DFT results

(110)-oriented tetragonal Mn$_{2}$Au$_{3}$Al surface in P4mm, 7.1 Å thin film by r2SCAN -> total magnetic moment per atom 1.4 μB/atom
hexagonal Co$_{6}$Ge$_{2}$Si in P$\bar{6}$2m by WC -> total magnetic moment per atom 0.6 μB/atom
rhombohedral NpO$_{2}$F$_{2}$ in R$\bar{3}$m, free-standing 2D crystal, 1-layer by rev-vdW-DF2+SOC -> total magnetic moment per atom 0.2 μB/atom
(110)-oriented tetragonal MnFe$_{3}$PtNi$_{3}$ surface in P4mm, 9.2 Å thin film by r2SCAN -> total magnetic moment per atom 1.9 μB/atom
(001)-oriented monoclinic GdRuO$_{4}$ surface in P2$_{1}$/c, 7.2 Å thin film by r2SCAN (remark: not the ground state; doubtful: the run may have ended in a false, metastable or unconverged electronic or spin state) -> total magnetic moment per atom 1.3 μB/atom
(100)-oriented monoclinic CuNiO$_{2}$ surface in C2/m, 7.2 Å thin film by PBEsol -> total magnetic moment per atom 0.3 μB/atom
BaMoF$_{6}$, (11$\bar{2}$0)-oriented film, ~11 Å thick, indexed on the ordered crystal's axes by HSE06 -> total magnetic moment per atom 0.2 μB/atom
orthorhombic CsUHfTe$_{5}$ in Pmma by PBEsol+SOC -> total magnetic moment per atom 0.2 μB/atom